BaS(100) covered by PtSe₂(0001)
functional: r²SCAN+rVV10
remark: this method failed a lab check: work of separation
work per unit area to separate the interface into two free surfaces: 0.422 J/m^2

Cmce Ga(111) on P63/mmc Ta2AlC(0001)
functional: r²SCAN+rVV10
work per unit area to separate the interface into two free surfaces: 3.93 J/m^2
smallest cross-interface atomic separation: 2.73 Å
Φ(Ga) − Φ(Ta₂AlC): -0.641 eV